According to r2SCAN+rVV10, indium monotelluride in No. 12 has a n(In 5s) per atom summed over filled states of 1.2, a VBM-referenced center of mass of the occupied In 5s partial DOS of -5.29 eV, a n(In 5p) per atom summed over filled states of 1.7, a n(Te 5s) per atom summed over filled states of 1.7, a VBM-referenced center of mass of the occupied Te 5s partial DOS of -10.89 eV and a n(Te 5p) per atom summed over filled states of 4.3.

According to DFT (r2SCAN), the gadolinium cobalt phosphide GdCo3P2 in No. 59 has a n(P 3p) per atom summed over filled states of 3.7 and a phosphorus 3p band centre (filled states only, Fermi level at zero) of -5.00 eV.